r²SCAN run on Sr2AlSbO6 in Fm-3m, (210) surface finished: E_surf = 1.5 J/m2
r²SCAN run on rhombohedral Cd10Ga3O16 in R-3m, No. 166 (remark: the magnetic order is undecided) finished: total magnetic moment per atom = 0.1 Bohr magnetons per atom
HSE06 run on hexagonal Ba2AlTaO6 in P63mc, No. 186 finished: atomic volume = 13 A^3/atom
r²SCAN+U run on orthorhombic Ge2MoO6 in Pbcn, No. 60 finished: highest magnetic moment on any atom = 1.08 μB, net magnetization = 0.00 T, energy advantage of parallel spin alignment over the best alternative arrangement = -118 meV per magnetic atom
r²SCAN+U run on triclinic MgFe5O9 in P-1, No. 2 (remark: the magnetic order is undecided) finished: highest magnetic moment on any atom = 3.88 μB, net magnetization = 0.31 T, energy advantage of parallel spin alignment over the best alternative arrangement = -177 meV per magnetic atom
r²SCAN run on trigonal Ta2CH in P3m1, No. 156 finished: bulk modulus K = 252 GPa
r²SCAN run on WIr4Tl in I4/mmm finished: enthalpy of formation = -0.1 eV per atom
r²SCAN+rVV10 run on tetragonal KCoGa6(103) in P4/mmm, No. 123 finished: E_surf = 0.9 J/m2
r²SCAN+rVV10 run on hexagonal ordered WTe0.5Se1.5 in P63/mmc, No. 194 finished: lowest energy change on exchanging the positions of two dissimilar atoms = 7.77 eV
r²SCAN run on orthorhombic TlScSiSeS3 in P212121, No. 19 finished: enthalpy of formation = -1.2 eV per atom
r²SCAN+rVV10 run on Rb2NaInAs2 in Ibam finished: modulus of rigidity = 13 GPa, E = 34 GPa
r²SCAN+rVV10 run on tetragonal ordered CdTe0.5Se0.5 in P-4m2, No. 115 finished: modulus of rigidity = 14 GPa, E = 38 GPa
r²SCAN+rVV10 run on monoclinic Gd2IrTe in P21/m, No. 11 finished: bulk modulus K = 78 GPa
r²SCAN run on rhombohedral Li4BiNb3O12(11-20) in R3, No. 146 finished: E_surf = 1.1 J/m2
r²SCAN run on hexagonal Na3Sc8Zr3S16 in P63/mmc, No. 194 finished: enthalpy of formation = -2.0 eV per atom
r²SCAN run on tetragonal Hf3O4(CO4) in I-42m, No. 121, (101) face finished: E_surf = 1.1 J/m2